DFT results

r2SCAN run on Pt interstitial in a-Al2O3, total cell charge +3, mean over cells of the lowest-energy site (remark: this method missed its lab check; a learned potential made the glass) finished: distance from Pt to its nearest atom = 1.96 Å
r²SCAN+rVV10 + SOC run on W_Se in free-standing monolayer 2H-MoSe2 (remark: such values missed their lab check) finished: transition level above valence band (+2/+1) = -0.52 eV, transition level below conduction band (+2/+1) = 1.99 eV, transition level relative to the vacuum level (+2/+1) = -6.00 eV, transition level above valence band (+1/0) = 0.39 eV, transition level below conduction band (+1/0) = 1.07 eV, transition level relative to the vacuum level (+1/0) = -5.09 eV
LAK with a full core hole on r²SCAN geometries run on low-density a-InGaZnO4 model with ρ = 5.53 g·cm⁻³, O atom (neighbours Ga at 1.80 Å (which has 4 O), In at 2.13 Å (5 O), In at 2.20 Å (5 O); 2.74 Å from the defect) at an O vacancy (charge 0; the missing O was bonded to 2 In and 2 Ga; nearest metals Ga at 1.8 Å, In at 1.9 Å, Ga at 2.4 Å, In at 2.6 Å and Ga at 3.4 Å), 1 eV broadening applied, energy calibrant: measured ZnO peak (remark: not checked against measurements; a learned potential made the glass) finished: peak cross-section of the O K-edge absorption (1st of 3 peaks) = 1.17 Mb, peak cross-section of the O K-edge absorption (2nd of 3 peaks) = 0.97 Mb, peak cross-section of the O K-edge absorption (3rd of 3 peaks) = 0.40 Mb
PBE0-D3(BJ)//ωB97X-D3(BJ) run on reactant complex of the gas-phase abstraction MoCp2Cl2 + SiH3 → MoCp2Cl + SiH3Cl, spin-1/2 state (remark: not checked against measurements) finished: enthalpy at 298 K relative to the separated reactants = -13.3 kJ/mol
r²SCAN molecular dynamics run on initially bare Si(111), with adatoms and rest atoms (2×2), then modified (added H: 15.6 per nm²), recoil ejection of SiH3 from the surface, kick along the outward normal to the group SiH3 as a whole, which has 1 Si-Si bond to the surface and whose Si lies 0.73 Å below the highest atom, 1.54 nm² cell at 0 K, one trajectory after a recoil of 3.928 eV finished: kinetic energy of the SiH3 along the normal (at 12.38 fs) = 3.09 eV, kinetic energy of the SiH3 along the normal (at 22.9 fs) = 2.21 eV, kinetic energy of the SiH3 along the normal (at 38.3 fs) = 1.28 eV, kinetic energy of the SiH3 along the normal (at 60.3 fs) = 0.57 eV, kinetic energy of the SiH3 along the normal (at 93.3 fs) = 0.23 eV
RPBE//r²SCAN+rVV10 run on unpassivated clean InAs(110) surface, reaction GeH4(g) → GeH3* + H* (dissociative adsorption; GeH3 goes to the In atom and H to the As atom) at two bonded surface atoms (bare In and bare As), surface supercell of 1.57 nm² (remark: r2SCAN+rVV10 missed its lab check on barriers) finished: activation barrier (from the adsorbed state) = 1.28 eV, transition-state energy (relative to the separated reactants) = 1.39 eV, reverse barrier = 0.98 eV, overall barrier (largest rise from any state to a later one) = 1.39 eV
LAK on r²SCAN geometries run on amorphous In-Ga mixed oxide with a molar In-to-Ga ratio of 3:1, O atom (bonded to 2 In and 2 Ga; 3.50 Å from the defect) at an O vacancy (charge +2; the missing O was bonded to 3 In; nearest metals In at 2.5 Å, In at 2.6 Å, In at 2.9 Å, Ga at 3.1 Å and In at 3.2 Å) (remark: such values missed their lab check; a learned potential made the glass; includes a lasting rearrangement of the glass) finished: quadrupole coupling C_Q of ¹⁷O = 2.20 MHz
HSE06 on r²SCAN+rVV10 geometries run on sphalerite-type AlN with Li and P occupying 8.33% and 8.33% of the cation sublattice, respectively, zero stress, one Al40Li4P4N48 special quasirandom structure (SQS) (remark: this method missed its lab check) finished: computed band gap (counting any defect levels) = 2.3 eV
r2SCAN run on monoclinic ZrO2 (P21/c), Cl on O's site next to F on O's site, charge 0, on the O site with 3 Zr at 2.05 to 2.16 Å finished: Bader charge of Zr (one atom 2.0 Å from the defect's centre) = 2.22 e, Bader charge of O (one atom 2.4 Å from the defect's centre) = -1.32 e, Bader charge of Zr (one atom 2.6 Å from the defect's centre) = 2.65 e, Bader charge of O (one atom 2.6 Å from the defect's centre) = -1.36 e, Bader charge of O (one atom 2.8 Å from the defect's centre) = -1.31 e, Bader charge of O (one atom 3.0 Å from the defect's centre) = -1.37 e
r²SCAN on HSE06 geometries run on cubic C (Fd-3m), Re_C, charge 0, spin 1/2, about D2d symmetry, nucleus: C with 4 C at 1.54 to 1.56 Å, 2.97 Å from the atom with the most spin, mean of 4 alike (remark: in a test radical the isotropic part was over 25% off the all-electron value) finished: isotropic ¹³C hyperfine coupling a = 0.52 MHz, axial ¹³C hyperfine coupling b (A∥ = a + 2b) = 0.76 MHz
r2SCAN run on amorphous 2:3:1 indium-gallium-zinc oxide, O atom (neighbours Ga at 1.84 Å (which has 4 O), In at 2.02 Å (4 O), In at 2.08 Å (5 O); 2.44 Å from the defect) at an O vacancy holding one H (charge +1; as H on metal; the missing O was bonded to 3 In and 1 Ga; nearest metals In at 2.3 Å, In at 2.4 Å, Ga at 2.4 Å, In at 2.5 Å and Ga at 2.8 Å) (remark: not checked against measurements; a learned potential made the glass; without the cell's charged background, about 0.2 eV higher per unit of positive charge; with the core hole its sign may differ) finished: initial-state O 1s binding-energy shift (relative to its element's mean in the defect-free film) = 0.49 eV, initial-state O 1s binding-energy shift (relative to the same atom without the defect) = 0.63 eV
r²SCAN ΔSCF on r²SCAN+rVV10 geometries run on bare (001) surface of monoclinic HfO2, F atom (bonded to 2 Hf of the surface; F-surface Hf 2.06 to 2.16 Å) of reacted ClF3 (split into ClF (on O) and 2 × F (on Hf)), coverage 0.95 × 10¹⁴ cm⁻² (remark: its lab check passed, but had no case like this; the surface is metastable, as it has a lower form; other products may be lower) finished: core-level F 1s binding energy (from the vacuum level of the adsorbate-free surface, calibrated to one measured line) = 690.44 eV
RPBE at r²SCAN's lattice run on wurtzite GaN (P6_3mc), (Al_Ga + Si_Ga) complex, q = +1, point group Cs (remark: further local modes may be missing) finished: mean distance from Si to 4 N neighbours (for the defect's Si) = 1.783 Å, mean distance from Al to 4 N neighbours (for the defect's Al) = 1.900 Å
r²SCAN on r²SCAN+rVV10 geometries run on H:Si0.5Ge0.5(100)-(2×1) with both atoms of every dimer singly H-terminated, Sn atom (in C6H18N3Sn; bonded to 3 N, and to Si of the surface) of the adsorbed product of the step Si-H* + Sn(NMe2)4 → Si-Sn(NMe2)3* + HNMe2, coverage 0.82 × 10¹⁴ cm⁻² (remark: one random arrangement of the alloy; the product may have lower forms) finished: Bader charge of Sn (ground state) = 1.61 e, Bader charge of Sn (with the core hole, counting its charge) = 1.61 e, adsorbate's gain of Bader electrons with the core hole (which overstates the charge transfer) = 0.55
r²SCAN+rVV10 run on bare (110) surface of InP, band of the In-O stretch of O bonded to In and Mo (one mode per cell) at the reacting site after the step MoO2Cl2 → MoO2Cl* + Cl*, simulation cell of 1.5 nm² (remark: the product may have lower forms) finished: mean length of the stretching bonds = 2.410 Å, Cartesian force constant between the bond's two atoms (along the bond) = 0.0 eV/Å², share of the named motion in the band = 64 %
r²SCAN+rVV10//rev-vdW-DF2 run on the reaction HCOOH* → HCO* + OH* on Ir(211) precovered with 1.6 (MeCp) per nm², 1.82 nm² cell (remark: the same calculation in rev-vdW-DF2 missed its lab check on clean surfaces' barriers) finished: activation barrier from the adsorbed reactant = 0.42 eV, reverse activation barrier from the separately adsorbed products = 1.41 eV
rev-vdW-DF2 run on AlH2I adsorbate on Ni2Al3(10-11), Al-terminated finished: shortest bond from adsorbate Al to surface Al = 2.54 Å, shortest bond from adsorbate H to surface Al = 1.75 Å, shortest bond from adsorbate I to surface Al = 2.80 Å, longest Al-H bond length within the adsorbate = 1.79 Å, Al-I bond length within the adsorbate = 2.74 Å
PBEsol run on α-cristobalite SiO2(101) surface with 4.9 single silanol groups per nm², band of the C-H stretch of CH2 bonded to two C (the higher in wavenumber of 2 such; one mode per cell) at the reacting site after the step Ru(chd)(CO)3 → Ru(chd)(CO)2* + CO (chd = 1,3-cyclohexadiene), simulation cell of 1.6 nm² (remark: not checked against measurements; the product may have lower forms) finished: infrared intensity (per cell, field normal to the surface) = 0.2 km/mol
RPBE//rev-vdW-DF2 run on MoF5 adsorbed on Si-terminated Mo3Si(110) precovered with 5.2 I per nm², A = 1.35 nm² (remark: the same calculation in rev-vdW-DF2 missed its lab check on clean surfaces) finished: adsorption energy (negative if bound) = -0.15 eV
HISS run on SiO2 on Si0.75Ge0.25(001) strained to Si, Si dangling bond (backed by two Si and one Ge, a centre of the Pb family) with added CH3 near the interface, 0.9 Å into the Si0.75Ge0.25 from interface 1 (remark: one site in one model; the site was built around H, so may be tight; a lower structure may be missing; its depth differs with its charge; not checked against measurements) finished: binding energy (positive if bound) relative to a free CH3 radical (charge 0 before and after) = 2.98 eV, binding energy (positive if bound) relative to a free CH3 radical (Fermi level at the VBM of Si0.75Ge0.25) = 2.98 eV, binding energy (positive if bound) relative to a free CH3 radical (Fermi level at mid-gap of Si0.75Ge0.25) = 2.98 eV, binding energy (positive if bound) relative to a free CH3 radical (Fermi level at the CBM of Si0.75Ge0.25) = 2.69 eV
r²SCAN with half a core hole run on amorphous Ga-Zn mixed oxide with a molar Ga-to-Zn ratio of 5:1, O atom (of a hydroxyl; neighbours Ga at 1.89 Å (which has 4 O), Ga at 1.92 Å (4 O); H at 0.972 Å; 0.97 Å from the defect) at interstitial H (charge +1; as a hydroxyl; nearest metals Ga at 2.4 Å, Ga at 2.5 Å, Ga at 2.9 Å, Ga at 3.1 Å and Zn at 3.3 Å) (remark: such values missed their lab check; a learned potential made the glass) finished: shift of the onset of the O K-edge absorption (relative to the same atom without the defect) = 2.07 eV, shift of the centroid of the O K-edge absorption (relative to the same atom without the defect) = 1.35 eV
RPBE//rev-vdW-DF2 run on the reaction Ni(CO)3* → Ni(CO)2* + CO* on Ni(111) (remark: this method puts whole depositions too far uphill) finished: reaction energy (each species adsorbed separately) = -0.30 eV
r²SCAN on HSE06 geometries run on anatase TiO2, Co_Ti, charge +2, spin 3/2, about C1 symmetry, nucleus: O with 3 Ti at 1.91 to 2.00 Å, 4.21 Å from the atom with the most spin, mean of 2 alike (remark: a lower, rearranged state exists) finished: net spin on the atom (in its Voronoi cell) = 0.035 electrons
r2SCAN run on cubic Cu (Fm-3m), Mn_Cu–Ru_Cu defect pair, 108 atoms in the defect-free supercell finished: Mn-Ru distance (in the most stable configuration found) = 2.50 Å